Computed values

| formula | symmetry | functional | remark | top zone-centre optical mode [1/cm] |
|---|---|---|---|---|
| Sb6S4Te5 | #12 | PET-MAD-S 1.6+D3(BJ) (machine-learned potential) | without LO-TO splitting | 245 |